Calculated properties

Sc2HfIn (#123) by LDA → density of states within about 0.2 eV of the Fermi energy 0.945 states/eV per atom, average band velocity magnitude at EF 3.054 10⁵ m/s
Rb3O4F (#139) by WC → density of states within about 0.2 eV of the Fermi energy 1.433 states/eV per atom
BaMgAgGa (#160), 3 GPa by PBEsol → density of states within about 0.2 eV of the Fermi energy 0.610 states/eV per atom, average band velocity magnitude at EF 3.460 10⁵ m/s
YAuSTe (R-3m), on the lattice of LaAuSTe by r²SCAN+D3(BJ) → density of states within about 0.2 eV of the Fermi energy 0.021 states/eV per atom
Sc2Zn (I4/mmm) by LDA → density of states within about 0.2 eV of the Fermi energy 1.433 states/eV per atom, average band velocity magnitude at EF 1.802 10⁵ m/s
IrRu5 (#65) by r2SCAN → density of states within about 0.2 eV of the Fermi energy 0.968 states/eV per atom
TiBi2AlO6 (#146) by PBEsol+SOC → density of states within about 0.2 eV of the Fermi energy 0.304 states/eV per atom
Pd5Al (#65) by WC (remark: doubtful: the average over energy may be far from the value at the Fermi level itself, and can even change the other way) → density of states within about 0.2 eV of the Fermi energy 0.894 states/eV per atom